Calculations on Y3Ni in Pnma with r2SCAN meta-GGA yield a formation energy of -0.21 eV atom⁻¹.